First-principles data

amorphous In-Ga-Zn oxide (In:Ga:Zn = 2:3:1), O atom (neighbours Ga at 1.96 Å (which has 4 O), Ga at 2.00 Å (5 O), Zn at 2.01 Å (4 O), In at 2.31 Å (6 O); 2.58 Å from the defect) at interstitial H (charge 0; as H on metal; nearest metals Zn at 1.9 Å, Zn at 1.9 Å, In at 2.8 Å, In at 3.0 Å and Ga at 3.2 Å) | r²SCAN (remark: a learned potential made the glass; this form is never the stable one in HSE06) | l = 0 component of the spin population in the atom's PAW augmentation sphere: 0.004 electrons | p-electron spin moment of the atom within its PAW sphere: 0.075 electrons
amorphous 1:2:1 indium-gallium-zinc oxide, In atom (neighbours O at 2.10, 2.12, 2.15, 2.17, 2.20 and 2.37 Å; nearest metal Zn at 2.89 Å; 5.36 Å from the defect) at an O vacancy holding one H (charge 0; as H on metal; the missing O was bonded to 2 In and 1 Ga; nearest metals Zn at 1.7 Å, Ga at 1.9 Å, In at 2.4 Å, In at 2.5 Å and In at 3.8 Å) | LAK on r²SCAN geometries (remark: a learned potential made the glass; it may ionize in a larger cell; this form is never the stable one in HSE06) | l = 0 component of the spin population in the atom's PAW augmentation sphere: 0.006 electrons | p-electron spin moment of the atom within its PAW sphere: 0.003 electrons | d-orbital spin population in the atom's PAW sphere: 0.001 electrons
amorphous 3:1:2 indium-gallium-zinc oxide, O atom (neighbours Zn at 1.92 Å (which has 4 O), Zn at 1.92 Å (4 O), In at 2.13 Å (6 O); 2.59 Å from the defect) with the most spin in its sphere at interstitial H (charge 0; as H on metal; nearest metals Zn at 1.7 Å, Zn at 1.8 Å, Zn at 3.0 Å, In at 3.6 Å and In at 3.7 Å) | HSE06 on r²SCAN geometries (remark: a learned potential made the glass; the structure isn't a minimum in HSE06; this form is never the stable one in HSE06) | l = 0 component of the spin population in the atom's PAW augmentation sphere: 0.005 electrons | p-electron spin moment of the atom within its PAW sphere: 0.216 electrons
amorphous InGaZnO4 generated with a cooling rate of 3 K/ps, In atom (neighbours O at 2.07, 2.15, 2.16, 2.24 and 2.38 Å; nearest metal Zn at 3.00 Å; 4.3 Å from the defect) at an O vacancy (charge +1; the missing O was bonded to 3 In and 1 Zn; nearest metals In at 2.1 Å, Zn at 2.2 Å, In at 2.6 Å, In at 3.1 Å and In at 3.3 Å) | r²SCAN (remark: a learned potential made the glass; it may ionize in a larger cell; this form is never the stable one in HSE06) | l = 0 component of the spin population in the atom's PAW augmentation sphere: 0.008 electrons | p-electron spin moment of the atom within its PAW sphere: 0.000 electrons | d-orbital spin population in the atom's PAW sphere: 0.001 electrons
In-Ga-O in the amorphous phase (In:Ga at. ratio 2:1), In atom (neighbours O at 2.06, 2.10, 2.13, 2.19 and 2.33 Å; nearest metal Ga at 3.03 Å; 4.63 Å from the defect) at an O vacancy (charge +1; the missing O was bonded to 1 In and 2 Ga; nearest metals Ga at 2.0 Å, In at 2.1 Å, Ga at 2.6 Å, Ga at 2.9 Å and In at 3.6 Å) | LAK on r²SCAN geometries (remark: a learned potential made the glass; the structure isn't a minimum in HSE06; it may ionize in a larger cell; this form is never the stable one in HSE06) | l = 0 component of the spin population in the atom's PAW augmentation sphere: 0.006 electrons | p-electron spin moment of the atom within its PAW sphere: 0.001 electrons | d-orbital spin population in the atom's PAW sphere: 0.000 electrons
In-Ga-O in the amorphous phase (In:Ga at. ratio 1:1), O atom (neighbours Ga at 1.89 Å (which has 4 O), Ga at 1.95 Å (4 O), Ga at 2.00 Å (5 O); 2.4 Å from the defect) at an O vacancy holding two H (charge +1; as H2; the missing O was bonded to 3 Ga; nearest metals Ga at 1.8 Å, Ga at 2.2 Å, Ga at 2.3 Å, Ga at 3.3 Å and In at 3.4 Å) | LAK on r²SCAN geometries (remark: a learned potential made the glass; it may ionize in a larger cell; this form is never the stable one in HSE06) | l = 0 component of the spin population in the atom's PAW augmentation sphere: 0.006 electrons | p-electron spin moment of the atom within its PAW sphere: 0.032 electrons
Ga-Zn-O in the amorphous phase (Ga:Zn at. ratio 1:1), Zn atom (neighbours O at 1.86, 1.87 and 2.02 Å; nearest metal Zn at 2.79 Å; 1.94 Å from the defect) at an O vacancy (charge +1; the missing O was bonded to 1 Ga and 2 Zn; nearest metals Ga at 1.6 Å, Zn at 1.9 Å, Zn at 1.9 Å, Zn at 3.4 Å and Zn at 3.5 Å) | HSE06 on r²SCAN geometries (remark: a learned potential made the glass; this form is never the stable one in HSE06) | l = 0 component of the spin population in the atom's PAW augmentation sphere: 0.011 electrons | p-electron spin moment of the atom within its PAW sphere: 0.021 electrons | d-orbital spin population in the atom's PAW sphere: 0.014 electrons
non-crystalline Ga2O3, Ga atom (neighbours O at 1.84, 1.85, 1.87 and 1.89 Å; nearest metal Ga at 2.93 Å; 4.32 Å from the defect) at an O vacancy (charge +1; the missing O was bonded to 3 Ga; nearest metals Ga at 1.7 Å, Ga at 2.1 Å, Ga at 2.4 Å, Ga at 3.2 Å and Ga at 3.4 Å) | HSE06 on r²SCAN geometries (remark: a learned potential made the glass; this form is never the stable one in HSE06) | l = 0 component of the spin population in the atom's PAW augmentation sphere: 0.003 electrons | p-electron spin moment of the atom within its PAW sphere: 0.002 electrons | d-orbital spin population in the atom's PAW sphere: 0.000 electrons
amorphous 5:1:6 indium-gallium-zinc oxide, In atom (neighbours O at 2.09, 2.09, 2.10, 2.14 and 2.34 Å; nearest metal Zn at 2.90 Å; 2.5 Å from the defect) at an O vacancy (charge +1; the missing O was bonded to 2 In and 2 Zn; nearest metals In at 2.0 Å, Zn at 2.0 Å, In at 2.5 Å, Zn at 2.7 Å and Zn at 3.1 Å) | LAK on r²SCAN geometries (remark: a learned potential made the glass; it may ionize in a larger cell; this form is never the stable one in HSE06) | l = 0 component of the spin population in the atom's PAW augmentation sphere: 0.014 electrons | p-electron spin moment of the atom within its PAW sphere: 0.006 electrons | d-orbital spin population in the atom's PAW sphere: 0.005 electrons
In-Ga-O in the amorphous phase (In:Ga at. ratio 1:5), H atom (neighbours Ga at 1.66 Å (which has 4 O), Ga at 1.77 Å (4 O); nearest O at 2.62 and 2.66 Å) at an O vacancy holding one H (charge 0; as H on metal; the missing O was bonded to 3 Ga; nearest metals Ga at 1.8 Å, Ga at 1.8 Å, Ga at 2.4 Å, Ga at 3.4 Å and Ga at 3.5 Å) | r²SCAN (remark: a learned potential made the glass; this form is never the stable one in HSE06) | l = 0 component of the spin population in the atom's PAW augmentation sphere: 0.002 electrons
amorphous 1:1:4 indium-gallium-zinc oxide, H atom (neighbours Zn at 1.72 Å (which has 3 O), Zn at 1.76 Å (4 O); nearest O at 2.41 and 2.44 Å) at interstitial H (charge 0; as H on metal; nearest metals Zn at 1.7 Å, Zn at 1.8 Å, Ga at 3.1 Å, Ga at 3.2 Å and Zn at 3.7 Å) | LAK on r²SCAN geometries (remark: a learned potential made the glass; the structure isn't a minimum in HSE06; this form is never the stable one in HSE06) | l = 0 component of the spin population in the atom's PAW augmentation sphere: 0.161 electrons
In-Zn-O in the amorphous phase (In:Zn at. ratio 1:5), O atom (neighbours Zn at 1.91 Å (which has 4 O), Zn at 1.92 Å (4 O), Zn at 1.92 Å (4 O); 2.51 Å from the defect) with the most spin in its sphere at interstitial H (charge 0; as H on metal; nearest metals Zn at 1.7 Å, Zn at 1.8 Å, Zn at 2.1 Å, Zn at 3.0 Å and Zn at 3.1 Å) | r²SCAN (remark: a learned potential made the glass; the structure isn't a minimum in HSE06; this form is never the stable one in HSE06) | l = 0 component of the spin population in the atom's PAW augmentation sphere: 0.003 electrons | p-electron spin moment of the atom within its PAW sphere: 0.137 electrons